According to GGA-PBEsol, the Ag_Pd defect in PdSeO₄ [C2/c] (25% Ag doping) has a lattice parameter a of 8.029 Å, a b-axis lattice constant of 6.081 Å, a length of lattice vector c of 7.794 Å, a ⟨d⟩ from the doped site to its 4 NNs of 2.144 Å and a per-atom volume change ΔV/V0 of -0.670 %.

At the GGA-PBEsol level, the (001) surface of HfTiO4 [P-421m] (18.5 Å film) shows a CBM depth below vacuum of 2.67 eV.

At the HSE06@PBE level, the Cd_Na defect in Na₂SO₄-V (1 out of 8) shows a theoretical largest eigenvalue gap in the neighborhood of the Fermi level of 3.654 eV, a theoretical electronic gap between occupied and empty levels of 1.021 eV, a cell spin magnetic moment of 0.992 μB and a largest single-site spin moment (m_max) of 0.278 μB.

According to r²SCAN, the neutral Al_Ga defect (4-fold site) in GaAlNAs [P3m1] (supercell size: 32 atoms) has a mean outward NN displacement Δr around the defect of -0.069 Å and a maximum host-atom displacement Δr_max of 0.078 Å.

According to HSE06@PBE, a 2D sheet of InAl₂Se₂S has a theoretical bandgap of 2.64 eV.

At the GGA-PBEsol level, Ga6AsP3N2 [P1] shows an average distance d_avg from As to the 4 nearest atoms of 2.427 Å.

At the rev-vdW-DF2 level, W₂SeTe₃ [C2/m] shows a formation enthalpy of -0.16 eV/atom.

According to PBEsol+D3(BJ), a film with its surfaces parallel to the (0001) planes of SiO₂ (around 7 angstroms thick, outermost oxygen swapped out for selenium) has an ionisation energy of 6.28 eV.

At the revPBE level, InGaAl2O6 [Cm] (remark: doubtful: the cell and its end members may not have kept one structure) shows an enthalpy of mixing ΔH_mix from the Cm end members GaAlO₃ and InAlO₃ of -20.46 meV/atom.

At the WC level, a (10-10) slab of Ta₂TiC₃ [P-3m1] (10.8-Å-thick slab) shows an average DOS within approximately ±0.2 eV of the Fermi level of 0.295 states/eV per atom.

At the PBE+D3(BJ) level, Ca₈SCl₁₅ [Cm] (dopants on mutually distant sites) (remark: doubtful: the reference from which the result counts may be unsound) shows a defect pairing energy (negative when pairing is favourable) of -0.456 eV.

According to r²SCAN+SOC, a (11-20) slab of AuPdSn₂ [P-3m1] (6.3-Å-thick slab) has a workfunction of 4.27 eV.